crystal & symmetry & method & remark & mixing enthalpy with respect to R3m Ga3PO7 and R3m Ga3BiO7 [meV atom⁻¹] \\
\hline
BiGa6PO14 & R3m, No. 160 & SevenNet-0 (machine-learned potential) & doubtful: the cell and its end members may not have kept one structure & 18.23 \\